hydrogenation of the surface acac ligand to Hacac* by N2H4*, leaving NH2NH*, on Mo(110), Hacac: acetylacetone (enol), acac: acetylacetonate by r²SCAN+rVV10//rev-vdW-DF2 (remark: not checked against measurements) -> reaction energy (each species adsorbed separately) -0.05 eV
otherwise bare Si(001)-(2×1) strained +3.0% in plane, reaction PH2* → PH* + H* (decomposition of an adsorbed fragment; the group's H moves to a surface Si atom that is two bonds from its site, and its P atom bonds to a surface Si atom that is two bonds from its site) at the two atoms of one dimer (Si-PH2 and Si-H), surface cell area 2.51 nm² by rev-vdW-DF2//r²SCAN+rVV10 (remark: not checked against measurements; a bare dimer is flat rather than buckled in some state; on this stretched face a flat dimer may be lower) -> reaction energy (to the product, at the best site found) -0.39 eV
*CCH2CH2CCCHCHC → *CCHCH2CCCHCHC + *H over Ru(0001) by RPBE//rev-vdW-DF2 (remark: not checked against measurements) -> reaction energy (each species adsorbed separately) 0.02 eV
*SiHF2 → *SiHF + *F over Ir(211) by r²SCAN+rVV10//rev-vdW-DF2 (remark: not checked against measurements) -> reaction energy (each species adsorbed separately) 0.27 eV
amorphous SiO2 with 4.1 Si-CH3 per nm², etch step (*O)3Si(CH3) + HF(g) + H2O(g) → (*O)3SiF + CH4(g) + H2O(g) (HF replacing CH3, with H2O as the proton's relay), at the Si that starts bonded to O at 1.61, O at 1.64, O at 1.66 and C at 1.84 Å, whose 1.84 Å bond breaks, 1.45 nm² cell by HSE06-D3(BJ)//r²SCAN+rVV10 with a ωB97M-V cluster correction (remark: not checked against measurements; may include the release of crowding strain; one patch of a glass that a learned potential made; one site of one small amorphous model) -> reaction energy (from the separated reactants to the separated products) -1.61 eV, reaction energy (from the separated reactants to the adsorbed products, before desorption) -2.10 eV, desorption energy of both gaseous products 0.49 eV
*CHCNH2 → *CCNH2 + *H over Co(0001) by RPBE//rev-vdW-DF2 (remark: not checked against measurements) -> reaction energy (each species adsorbed separately) 0.32 eV